DFT results

| compound | symmetry | system | method | remark | result |
|---|---|---|---|---|---|
| MnPt3Cu | Cmcm | (001) facet, 5.8 Å film | HSE12s | not the ground state | density of states within about 0.2 eV of the Fermi energy 0.323 states/eV per atom; spin polarization P close to the Fermi level -10.01 %; largest atomic spin magnetic moment 4.620 Bohr magnetons |
| MnGeCl4 | C2/m | 2D sheet, 1 layer | PBEsol+SOC | - | magnetic moment 0.83 μ_B/atom |
| Ge2As2Te5 | P-3m1 | Bi substituting for As, 1 in 8 | PET-OMAD-S (machine-learned potential) | doubtful: it includes the strain energy of another functional's geometry | energy of substitution -0.32 eV |
| ScFeCo2Sb2 | Pmn21 | copper on the cobalt site (Cu_Co) (next to 1 Fe, 4 Sb and 3 Sc), 1 in 8 | r2SCAN+rVV10 | - | density of states within about 0.4 eV of the Fermi energy 0.390 states/eV per atom; spin polarization P close to the Fermi level 47.64 %; net magnetic moment of the simulation cell (spin only) 14.01 Bohr magnetons; largest atomic spin magnetic moment 3.205 Bohr magnetons |
| HfPd2Sn | - | (110)-oriented slab, about 9 Å thick, with Mg for the outermost Hf | DFT-PBEsol | - | density of states within about 0.2 eV of the Fermi energy 0.545 states/eV per atom |
| ScBr3 | - | tellurium on the bromine site (Te_Br) in a sheet, 1 in 24 | r2SCAN+rVV10 | - | net magnetic moment of the simulation cell (spin only) 1 Bohr magnetons; largest atomic spin magnetic moment 0.594 Bohr magnetons |
| Y3PbC | Pm-3m | - | N12 | - | cell volume per atom 22.9 Å^3/atom |
| Mg3Gd2Ni2 | Cmmm | - | PET-OMat-S (machine-learned potential) | without LO-TO splitting | ω_max(Γ) 213 cm⁻¹ |
| Cr3GaHfSe8 | R3m | neutral hydrogen at an interstitial site (H_i), 26-atom cell | PBEsol+DMFT | - | maximum PM-phase persistent d-shell moment 3.363 Bohr magnetons; largest instantaneous d-electron local moment 3.556 Bohr magnetons |
| Ca5Zn4Ge | P4/mmm | - | PET-OMat-S (machine-learned potential) | - | C44 27.57 GPa; Hill-averaged Poisson ratio 0.249; polycrystalline longitudinal sound velocity 4.081 km s⁻¹; polycrystalline transverse sound velocity 2.360 km s⁻¹; Debye characteristic temperature from elastic data 267.1 K |
| BaIn2O4 | Fd-3m | neutral barium monovacancy (V_Ba), 28-atom cell | DFT-HSE06 | - | calculated ε(lowest unoccupied) − ε(highest occupied) 1.470 eV; net magnetic moment of the simulation cell (spin only) 2 Bohr magnetons; largest atomic spin magnetic moment 0.453 Bohr magnetons |
| Hf2Ti3VN6 | Pm | - | DFT-r2SCAN | - | lattice constant a 4.359 angstrom; b 4.355 angstrom; c-axis lattice parameter 6.865 angstrom |